Relaxed structures from a DFT study of Se on Si's site at the Frank partial of interstitial type in Si (Fd-3m)

They can include metastable forms and reference structures, such as a clean host or a free molecule. Learned potentials proposed many of the starting structures, and made any amorphous part.

The defect in the dipole's cell (SeSi623, charge +1, net moment 1 μB), relaxed in r2SCAN:
624
Lattice="20.0514 -20.3168 -0.0005 20.2121 20.3168 -0.0013 0 0 15.3992" pbc="T T T"
Si 25.358 -12.397 0.019
Si 18.65 -9.754 0.02
Si 14.119 -9.157 0.007
Si 20.898 -9.009 0.037
Si 14.133 -6.766 0.044
Si 25.563 6.785 0.035
Si 18.796 9.02 0.034
Si 25.58 9.179 0
Si 21.045 9.77 0.014
Si 14.332 12.401 0.014
Si 25.369 -10.054 0.053
Si 27.655 -9.529 0.095
Si 27.645 -7.149 0.106
Si 20.919 -6.658 0.075
Si 29.91 -6.569 0.112
Si 23.198 -5.975 0.09
Si 16.368 -5.895 0.066
Si 29.924 -4.173 0.143
Si 23.24 -3.597 0.127
Si 16.381 -3.516 0.114
Si 25.527 -2.896 0.145
Si 11.798 -2.811 0.12
Si 18.659 -2.737 0.121
Si 21.039 2.749 0.119
Si 27.917 2.811 0.104
Si 23.318 3.529 0.107
Si 16.452 3.604 0.133
Si 23.329 5.91 0.06
Si 16.494 5.98 0.093
Si 9.777 6.559 0.127
Si 18.773 6.669 0.072
Si 12.041 7.141 0.112
Si 12.036 9.523 0.093
Si 14.319 10.057 0.053
Si 25.54 -0.469 0.241
Si 18.712 -0.365 0.183
Si 20.989 0.377 0.178
Si 14.165 2.895 0.162
Si 9.758 4.163 0.174
Si 27.832 0.282 0.319
Si 14.175 0.474 0.275
Si 11.914 -0.294 0.424
Si 8.298 -1.339 1.473
Si 6.01 -1.137 1.6
Se 31.516 1.527 1.592
Si 35.803 -1.929 1.745
Si 33.67 -1.105 1.666
Si 5.953 1.124 1.658
Si 33.815 1.158 1.681
Si 3.843 1.955 1.743
Si 37.82 1.989 1.741
Si 22.085 18.348 1.735
Si 19.752 -19.146 1.755
Si 17.57 -15.987 1.846
Si 6.384 -4.768 1.842
Si 8.501 -3.634 1.841
Si 22.128 16.006 1.835
Si 19.938 19.16 1.754
Si 24.12 -16.063 1.872
Si 19.765 -15.198 1.861
Si 26.443 -13.254 1.943
Si 13.105 -13.145 1.884
Si 19.759 -12.867 1.901
Si 15.29 -12.201 1.898
Si 21.994 -12.141 1.92
Si 15.282 -9.85 1.931
Si 10.808 -9.568 1.896
Si 17.51 -9.005 1.949
Si 10.854 -7.19 1.89
Si 33.323 -4.737 1.894
Si 35.614 -4.238 1.866
Si 31.236 3.865 1.929
Si 6.364 4.737 1.899
Si 33.384 4.859 1.867
Si 28.835 7.219 1.893
Si 22.194 9.03 1.942
Si 28.886 9.599 1.894
Si 24.422 9.887 1.922
Si 17.703 12.155 1.915
Si 24.43 12.245 1.885
Si 19.937 12.883 1.894
Si 26.612 13.223 1.867
Si 13.245 13.254 1.941
Si 19.934 15.214 1.852
Si 28.738 -10.445 2.024
Si 22.013 -9.805 1.959
Si 24.289 -9.18 1.98
Si 30.994 -7.498 2.025
Si 24.31 -6.815 2.012
Si 17.521 -6.646 1.987
Si 26.593 -6.198 2.033
Si 12.976 -6.027 1.972
Si 19.783 -5.877 2.003
Si 12.966 -3.592 2.035
Si 19.813 -3.514 2.042
Si 15.226 -2.734 2.046
Si 24.475 2.743 2.036
Si 19.885 3.529 2.04
Si 26.737 3.6 2.015
Si 19.916 5.893 2
Si 26.721 6.042 1.961
Si 13.107 6.207 2.041
Si 22.178 6.668 1.981
Si 15.387 6.827 2.015
Si 8.695 7.493 2.037
Si 15.408 9.19 1.979
Si 17.683 9.819 1.956
Si 10.953 10.44 2.021
Si 26.632 -3.786 2.062
Si 28.918 -3.142 2.101
Si 22.101 -2.788 2.055
Si 22.136 -0.412 2.105
Si 24.409 0.346 2.144
Si 17.572 0.423 2.116
Si 17.596 2.799 2.06
Si 10.792 3.156 2.133
Si 13.071 3.8 2.078
Si 15.304 -0.339 2.172
Si 28.867 -0.683 2.33
Si 10.875 0.718 2.424
Si 8.825 -0.069 3.336
Si 30.863 0.108 3.399
Si 5.033 -1.928 3.547
Si 32.531 -1.569 3.624
Si 7.151 1.595 3.579
Si 34.723 1.978 3.627
Si 20.76 -18.341 3.687
Si 2.877 -1.16 3.651
Si 36.834 -1.141 3.666
Si 2.845 1.153 3.668
Si 36.858 1.172 3.672
Si 18.921 18.352 3.679
Si 20.837 -15.999 3.781
Si 23.053 -15.262 3.8
Si 16.497 -15.208 3.784
Si 16.445 -12.888 3.821
Si 23.082 -12.948 3.842
Si 18.657 -12.088 3.833
Si 11.955 -10.215 3.826
Si 9.705 -6.538 3.805
Si 5.18 -4.217 3.757
Si 9.725 -4.148 3.789
Si 32.238 -3.868 3.811
Si 7.446 3.879 3.82
Si 34.542 4.264 3.791
Si 29.985 6.593 3.816
Si 32.128 7.741 3.812
Si 25.58 9.178 3.849
Si 27.737 10.252 3.82
Si 21.049 12.111 3.823
Si 27.783 12.616 3.797
Si 23.262 12.918 3.807
Si 16.611 12.961 3.835
Si 23.224 15.24 3.766
Si 16.64 15.277 3.793
Si 18.858 16.01 3.773
Si 25.361 -12.392 3.868
Si 25.374 -10.049 3.903
Si 18.655 -9.749 3.87
Si 27.658 -9.521 3.944
Si 14.119 -9.154 3.859
Si 20.903 -9.004 3.888
Si 14.133 -6.764 3.895
Si 20.924 -6.654 3.924
Si 23.204 -5.969 3.94
Si 16.369 -5.894 3.916
Si 29.951 4.202 3.853
Si 23.329 5.91 3.908
Si 16.494 5.98 3.943
Si 18.773 6.669 3.922
Si 25.563 6.784 3.884
Si 18.797 9.021 3.883
Si 12.037 9.523 3.943
Si 21.045 9.77 3.863
Si 14.32 10.054 3.902
Si 14.334 12.398 3.865
Si 27.653 -7.138 3.956
Si 29.916 -6.559 3.963
Si 29.929 -4.159 4
Si 23.245 -3.593 3.975
Si 16.381 -3.514 3.964
Si 25.534 -2.889 3.997
Si 11.797 -2.81 3.969
Si 18.66 -2.736 3.971
Si 18.714 -0.364 4.031
Si 20.993 0.377 4.023
Si 21.039 2.75 3.967
Si 27.895 2.827 3.956
Si 14.165 2.894 4.011
Si 23.319 3.529 3.955
Si 16.452 3.605 3.982
Si 9.758 4.163 4.024
Si 9.777 6.559 3.977
Si 12.041 7.141 3.962
Si 25.535 -0.469 4.097
Si 14.173 0.474 4.124
Si 27.806 0.3 4.21
Si 11.912 -0.294 4.274
Si 8.297 -1.339 5.324
Si 31.421 1.399 5.353
Si 6.009 -1.137 5.45
Si 33.752 -1.104 5.539
Si 5.951 1.124 5.509
Si 33.702 1.156 5.488
Si 19.764 -19.148 5.615
Si 35.855 -1.947 5.599
Si 3.841 1.955 5.595
Si 37.838 1.988 5.612
Si 22.082 18.347 5.584
Si 19.934 19.157 5.603
Si 24.12 -16.062 5.722
Si 17.577 -15.987 5.703
Si 19.769 -15.197 5.714
Si 13.089 -13.185 5.732
Si 15.274 -12.217 5.748
Si 10.807 -9.564 5.75
Si 10.853 -7.187 5.742
Si 6.384 -4.768 5.692
Si 33.329 -4.726 5.74
Si 35.624 -4.246 5.718
Si 8.501 -3.634 5.691
Si 31.204 3.687 5.729
Si 6.364 4.738 5.748
Si 33.322 4.809 5.714
Si 28.884 9.604 5.747
Si 24.43 12.244 5.735
Si 19.937 12.882 5.745
Si 26.612 13.223 5.718
Si 19.934 15.214 5.704
Si 22.129 16.005 5.685
Si 26.443 -13.253 5.792
Si 19.762 -12.866 5.754
Si 21.996 -12.141 5.771
Si 15.276 -9.862 5.781
Si 22.013 -9.806 5.809
Si 24.288 -9.182 5.83
Si 17.506 -9.011 5.798
Si 17.519 -6.65 5.837
Si 12.975 -6.026 5.823
Si 19.916 5.893 5.849
Si 26.719 6.05 5.815
Si 22.178 6.668 5.83
Si 28.834 7.227 5.752
Si 22.194 9.03 5.791
Si 15.409 9.19 5.829
Si 17.683 9.82 5.805
Si 24.422 9.886 5.772
Si 17.702 12.156 5.764
Si 13.249 13.262 5.786
Si 28.74 -10.441 5.872
Si 30.999 -7.493 5.875
Si 24.307 -6.818 5.862
Si 26.587 -6.203 5.884
Si 19.782 -5.878 5.852
Si 26.622 -3.796 5.914
Si 12.965 -3.591 5.885
Si 19.813 -3.515 5.89
Si 22.102 -2.787 5.903
Si 15.226 -2.734 5.896
Si 24.471 2.748 5.887
Si 17.596 2.799 5.909
Si 19.885 3.53 5.888
Si 26.73 3.611 5.876
Si 13.071 3.799 5.927
Si 13.108 6.206 5.89
Si 15.388 6.826 5.865
Si 8.695 7.496 5.886
Si 10.954 10.443 5.87
Si 28.901 -3.155 5.96
Si 22.133 -0.41 5.954
Si 15.303 -0.339 6.02
Si 17.57 0.423 5.962
Si 24.405 0.351 5.997
Si 10.792 3.155 5.983
Si 28.827 -0.714 6.228
Si 10.875 0.718 6.274
Si 8.824 -0.07 7.186
Si 30.864 0.08 7.171
Si 5.031 -1.929 7.397
Si 32.533 -1.583 7.443
Si 7.15 1.594 7.429
Si 34.665 1.952 7.436
Si 20.764 -18.343 7.547
Si 2.875 -1.161 7.501
Si 36.846 -1.141 7.526
Si 2.848 1.152 7.523
Si 36.815 1.172 7.514
Si 18.93 18.353 7.537
Si 20.838 -16 7.634
Si 16.476 -15.219 7.63
Si 5.18 -4.218 7.608
Si 9.725 -4.147 7.64
Si 34.521 4.242 7.625
Si 27.782 12.617 7.649
Si 23.225 15.24 7.616
Si 16.642 15.272 7.647
Si 18.858 16.011 7.625
Si 23.054 -15.263 7.651
Si 16.437 -12.898 7.668
Si 23.082 -12.949 7.693
Si 25.36 -12.394 7.718
Si 18.649 -12.094 7.681
Si 11.955 -10.223 7.674
Si 18.651 -9.754 7.72
Si 14.116 -9.158 7.708
Si 20.899 -9.008 7.737
Si 14.132 -6.767 7.744
Si 9.704 -6.537 7.657
Si 32.245 -3.872 7.662
Si 7.446 3.879 7.67
Si 29.961 4.18 7.665
Si 29.988 6.569 7.662
Si 25.561 6.787 7.738
Si 32.122 7.731 7.657
Si 18.797 9.021 7.733
Si 25.579 9.18 7.701
Si 21.046 9.769 7.714
Si 27.737 10.253 7.673
Si 21.049 12.11 7.673
Si 14.333 12.402 7.713
Si 23.262 12.918 7.657
Si 16.613 12.958 7.687
Si 25.373 -10.051 7.753
Si 27.657 -9.523 7.794
Si 27.652 -7.142 7.805
Si 20.921 -6.658 7.773
Si 29.915 -6.562 7.813
Si 23.2 -5.972 7.79
Si 16.367 -5.896 7.765
Si 23.24 -3.596 7.825
Si 16.38 -3.516 7.813
Si 25.527 -2.889 7.847
Si 11.797 -2.81 7.82
Si 18.657 -2.737 7.818
Si 21.036 2.75 7.817
Si 27.897 2.827 7.809
Si 23.315 3.531 7.806
Si 16.453 3.604 7.832
Si 23.328 5.911 7.759
Si 16.495 5.98 7.793
Si 9.777 6.559 7.826
Si 18.774 6.669 7.772
Si 12.041 7.14 7.811
Si 12.037 9.521 7.791
Si 14.32 10.057 7.751
Si 29.933 -4.165 7.851
Si 18.708 -0.365 7.878
Si 20.983 0.378 7.869
Si 14.166 2.894 7.862
Si 9.758 4.162 7.873
Si 25.521 -0.467 7.951
Si 14.175 0.474 7.974
Si 11.914 -0.294 8.123
Si 27.783 0.305 8.078
Si 8.295 -1.339 9.174
Si 31.382 1.36 9.159
Si 6.007 -1.137 9.301
Si 33.667 1.15 9.323
Si 35.838 -1.946 9.445
Si 33.729 -1.112 9.375
Si 5.952 1.124 9.362
Si 3.842 1.954 9.449
Si 22.086 18.348 9.437
Si 19.742 -19.148 9.464
Si 17.566 -15.993 9.547
Si 6.384 -4.768 9.544
Si 8.501 -3.634 9.542
Si 37.806 1.982 9.454
Si 22.129 16.006 9.536
Si 19.939 19.158 9.459
Si 24.12 -16.064 9.573
Si 19.76 -15.202 9.561
Si 26.442 -13.255 9.642
Si 13.084 -13.2 9.576
Si 19.756 -12.871 9.602
Si 15.266 -12.225 9.594
Si 21.99 -12.145 9.62
Si 15.273 -9.869 9.629
Si 10.807 -9.569 9.597
Si 17.501 -9.016 9.647
Si 10.854 -7.191 9.591
Si 33.324 -4.731 9.593
Si 35.62 -4.247 9.567
Si 31.194 3.652 9.556
Si 6.364 4.737 9.598
Si 33.308 4.792 9.553
Si 28.838 7.214 9.597
Si 22.194 9.03 9.643
Si 28.886 9.594 9.596
Si 24.422 9.887 9.624
Si 17.704 12.154 9.615
Si 24.429 12.245 9.587
Si 19.938 12.882 9.595
Si 26.612 13.222 9.57
Si 13.247 13.259 9.637
Si 19.935 15.213 9.553
Si 28.739 -10.446 9.721
Si 22.009 -9.81 9.658
Si 24.284 -9.187 9.679
Si 30.998 -7.504 9.721
Si 24.302 -6.824 9.711
Si 17.515 -6.655 9.686
Si 26.582 -6.21 9.732
Si 12.976 -6.028 9.672
Si 19.777 -5.883 9.701
Si 12.966 -3.592 9.735
Si 19.806 -3.52 9.739
Si 15.226 -2.734 9.746
Si 24.466 2.744 9.738
Si 19.885 3.53 9.74
Si 26.726 3.606 9.724
Si 19.916 5.894 9.7
Si 26.719 6.045 9.665
Si 13.108 6.206 9.74
Si 22.179 6.668 9.682
Si 15.388 6.826 9.714
Si 8.694 7.492 9.736
Si 15.409 9.19 9.677
Si 17.683 9.818 9.655
Si 10.954 10.436 9.718
Si 26.615 -3.803 9.761
Si 28.894 -3.163 9.803
Si 22.092 -2.791 9.751
Si 22.111 -0.414 9.8
Si 24.371 0.347 9.84
Si 17.572 0.423 9.814
Si 17.597 2.799 9.76
Si 10.792 3.155 9.833
Si 13.071 3.8 9.777
Si 15.305 -0.339 9.871
Si 28.817 -0.722 10.068
Si 10.877 0.718 10.123
Si 8.827 -0.07 11.035
Si 30.848 0.088 11.017
Si 5.031 -1.927 11.249
Si 32.514 -1.58 11.287
Si 7.155 1.595 11.279
Si 34.627 1.939 11.283
Si 20.751 -18.344 11.394
Si 2.875 -1.16 11.355
Si 36.835 -1.142 11.369
Si 2.838 1.153 11.373
Si 36.786 1.171 11.364
Si 18.922 18.354 11.386
Si 20.833 -16.002 11.481
Si 23.05 -15.266 11.5
Si 16.468 -15.225 11.476
Si 23.077 -12.953 11.542
Si 16.431 -12.903 11.514
Si 18.644 -12.099 11.529
Si 11.955 -10.227 11.522
Si 9.705 -6.539 11.506
Si 5.179 -4.216 11.459
Si 9.726 -4.149 11.489
Si 32.233 -3.872 11.512
Si 7.447 3.88 11.52
Si 29.968 4.159 11.505
Si 34.512 4.233 11.465
Si 29.993 6.554 11.508
Si 32.122 7.726 11.502
Si 27.741 10.245 11.523
Si 21.048 12.111 11.524
Si 27.784 12.611 11.5
Si 23.261 12.919 11.508
Si 16.612 12.958 11.537
Si 23.223 15.24 11.467
Si 16.642 15.272 11.493
Si 18.857 16.011 11.473
Si 25.357 -12.399 11.567
Si 25.368 -10.057 11.602
Si 18.646 -9.759 11.568
Si 27.653 -9.532 11.642
Si 14.116 -9.16 11.557
Si 20.894 -9.014 11.586
Si 14.132 -6.768 11.593
Si 20.914 -6.663 11.622
Si 23.191 -5.981 11.638
Si 16.367 -5.897 11.615
Si 23.33 5.91 11.611
Si 16.494 5.981 11.643
Si 18.773 6.67 11.622
Si 25.564 6.785 11.589
Si 18.796 9.021 11.584
Si 25.58 9.178 11.552
Si 12.037 9.521 11.642
Si 21.045 9.77 11.564
Si 14.321 10.053 11.6
Si 14.334 12.396 11.56
Si 27.644 -7.153 11.652
Si 29.911 -6.58 11.656
Si 29.922 -4.191 11.686
Si 23.228 -3.606 11.672
Si 16.38 -3.517 11.664
Si 25.511 -2.908 11.693
Si 11.798 -2.811 11.669
Si 18.658 -2.738 11.67
Si 18.71 -0.366 11.732
Si 20.985 0.377 11.726
Si 21.038 2.749 11.669
Si 27.893 2.813 11.655
Si 14.166 2.895 11.711
Si 23.318 3.53 11.659
Si 16.452 3.605 11.683
Si 9.759 4.163 11.724
Si 9.777 6.559 11.676
Si 12.041 7.14 11.662
Si 25.478 -0.483 11.783
Si 14.175 0.474 11.824
Si 27.719 0.281 11.88
Si 11.914 -0.294 11.973
Si 8.299 -1.339 13.023
Si 31.332 1.345 13.025
Si 6.012 -1.137 13.15
Si 33.719 -1.117 13.218
Si 5.954 1.124 13.208
Si 33.624 1.143 13.179
Si 19.733 -19.148 13.314
Si 35.834 -1.944 13.294
Si 3.845 1.955 13.293
Si 37.795 1.981 13.298
Si 22.078 18.349 13.289
Si 19.928 19.158 13.309
Si 24.12 -16.063 13.422
Si 17.562 -15.993 13.393
Si 19.758 -15.205 13.41
Si 13.082 -13.197 13.423
Si 15.267 -12.224 13.442
Si 10.808 -9.571 13.446
Si 10.854 -7.192 13.44
Si 6.384 -4.768 13.392
Si 33.329 -4.74 13.429
Si 35.621 -4.246 13.413
Si 8.502 -3.634 13.391
Si 31.197 3.647 13.413
Si 6.364 4.737 13.448
Si 33.307 4.794 13.393
Si 28.848 7.202 13.447
Si 28.891 9.586 13.448
Si 24.429 12.245 13.436
Si 19.936 12.884 13.446
Si 26.611 13.223 13.417
Si 19.932 15.215 13.404
Si 22.126 16.007 13.386
Si 26.442 -13.254 13.492
Si 19.752 -12.875 13.45
Si 21.985 -12.153 13.469
Si 15.273 -9.868 13.478
Si 22 -9.82 13.508
Si 24.272 -9.203 13.529
Si 17.502 -9.015 13.497
Si 17.517 -6.654 13.536
Si 12.976 -6.028 13.521
Si 26.725 6.043 13.516
Si 22.178 6.668 13.531
Si 22.194 9.03 13.492
Si 15.408 9.191 13.529
Si 17.682 9.82 13.506
Si 24.421 9.887 13.472
Si 17.702 12.156 13.466
Si 13.248 13.252 13.483
Si 28.738 -10.445 13.572
Si 30.996 -7.499 13.573
Si 24.282 -6.847 13.56
Si 26.556 -6.248 13.581
Si 19.779 -5.882 13.552
Si 26.569 -3.859 13.609
Si 12.966 -3.592 13.584
Si 19.81 -3.518 13.591
Si 28.833 -3.253 13.631
Si 22.098 -2.79 13.604
Si 15.226 -2.734 13.596
Si 24.476 2.744 13.59
Si 17.596 2.799 13.61
Si 19.885 3.529 13.59
Si 26.74 3.605 13.574
Si 13.071 3.8 13.627
Si 19.916 5.893 13.55
Si 13.108 6.207 13.59
Si 15.387 6.827 13.565
Si 8.694 7.493 13.586
Si 10.953 10.439 13.57
Si 22.125 -0.413 13.658
Si 15.304 -0.339 13.722
Si 24.393 0.347 13.701
Si 17.571 0.423 13.665
Si 10.793 3.156 13.683
Si 28.687 -0.85 13.795
Si 10.877 0.718 13.973
Si 30.719 -0.194 14.617
Si 8.826 -0.07 14.885
Si 5.033 -1.928 15.096
Si 32.504 -1.623 15.119
Si 7.153 1.595 15.128
Si 34.627 1.965 15.106
Si 20.761 -18.342 15.234
Si 2.878 -1.16 15.2
Si 36.822 -1.139 15.222
Si 2.845 1.153 15.216
Si 36.787 1.175 15.219
Si 18.913 18.357 15.24
Si 20.835 -16.001 15.329
Si 23.051 -15.264 15.35
Si 16.479 -15.217 15.325
Si 5.18 -4.217 15.307
Si 9.726 -4.148 15.339
Si 34.518 4.256 15.307
Si 27.783 12.615 15.346
Si 23.224 15.24 15.316
Si 16.637 15.277 15.345
Si 18.854 16.013 15.325
Si 23.079 -12.951 15.391
Si 16.436 -12.895 15.363
Si 18.649 -12.094 15.379
Si 11.957 -10.222 15.372
Si 9.705 -6.538 15.354
Si 32.244 -3.908 15.354
Si 7.446 3.88 15.369
Si 29.99 4.156 15.37
Si 30.002 6.56 15.372
Si 32.131 7.731 15.354
Si 27.739 10.25 15.368
Si 21.049 12.11 15.373
Si 23.261 12.919 15.356
Si 16.61 12.962 15.389
